Computed values

rev-vdW-DF2 on r²SCAN+rVV10 geometries run on one O2 molecule on free-standing graphene with a divacancy (remark: r2SCAN+rVV10 missed its lab check on the few such cases measured; bonds of the sheet break open; one such state, which may not be the lowest) finished: reaction energy for dissociative chemisorption from the gas phase = -7.78 eV
r²SCAN with half a core hole run on amorphous In-Ga-Zn-O (In:Ga:Zn = 3:2:1), mean spectrum of 8 random O atoms, defect-free quenched configuration #7, spectral broadening 1 eV, measured ZnO peak used as the energy calibration standard (remark: such values missed their lab check; a learned potential made the glass) finished: O K-edge absorption onset at a cross section of 0.25 Mb = 531.70 eV, O K-edge XAS centroid (528–548 eV) = 538.80 eV, position of the 1st of 2 absorption peaks at the O K edge = 534.2 eV, absorption peak position E_peak at the O K edge (peak 2 of 2) = 538.2 eV
r²SCAN ΔSCF run on rhombohedral LaAlO3 (R-3c), (N_O + V_O) complex, charge +1, atom: O with 2 Al at 1.77 to 1.89 Å and 4 La at 2.55 to 2.90 Å, 3.8 Å from the defect (remark: such values missed their lab check) finished: E_B(O 1s) − E_B(O 1s, perfect crystal) = 0.58 eV, initial-state O 1s binding-energy shift with respect to the pristine crystal = 0.46 eV, final-state contribution to the O 1s core-level shift relative to the perfect crystal = 0.12 eV
B3LYP-D4/C-PCM run on transition state 1 of Si-N bond cleavage in Si(OH)3-NHSi(OH)3, modelling silicon nitride, by H3PO4 with the H3O⁺ cation in water, 3 further explicit waters, etchant at 1 mol/L, its parts already together, associative path; at this point: Si-O forms finished: Si–N distance to the leaving group = 1.840 Å, imaginary frequency magnitude = 59 1/cm, d(Si–O) of the forming bond = 2.766 Å, bond angle between the attacking and departing groups = 169 degrees
r²SCAN+rVV10//rev-vdW-DF2 run on the reaction SiH2Cl2* → SiH2Cl* + Cl* on Si-terminated IrSi(011) (axes b < a < c) precovered with 2.5 CH2CHCH2 per nm², 1.57 nm² cell (remark: the same calculation in rev-vdW-DF2 missed its lab check on clean surfaces' barriers; DFT didn't follow the whole path; the clean surface's value is doubtful) finished: E_TS(covered) − E_TS(clean), both relative to the gas phase = 0.46 eV
r²SCAN with HSE06 band edges run on yttrium aluminum garnet (Y3Al5O12), B_i center (remark: a lower state may be missing; a charge may not be stable; the carriers may be the host's own; the host's gap may be too narrow) finished: (2-/3-) triple acceptor level above the valence band = 6.05 eV, (2-/3-) triple acceptor level below the conduction band = 0.20 eV
r2SCAN run on C_O-H complex near the a-SiO2/a-InGaZnO4 interface, within non-crystalline InGaZnO4, 1.7 Å from interface no. 1 (remark: one site in one model; shallow levels aren't counted; the passivant doesn't stay bonded at the defect; a nearby site is lower; a lower state of another sort isn't counted; includes a wider rearrangement of the stack; its depth differs with its charge) finished: charge state stable throughout the band gap of amorphous InGaZnO4 = 7 e
LAK on r²SCAN geometries run on amorphous In-Ga-Zn-O (In:Ga:Zn = 5:1:6), O atom (bonded to 1 In, 1 Ga and 1 Zn; 2.93 Å from the defect) at an O vacancy holding one H (charge +1; as H on metal; the missing O was bonded to 2 In and 1 Ga; nearest metals Ga at 1.8 Å, In at 2.5 Å, In at 2.5 Å, Zn at 3.2 Å and In at 3.6 Å) (remark: such values missed their lab check; a learned potential made the glass) finished: ¹⁷O quadrupolar coupling constant C_Q = 4.30 MHz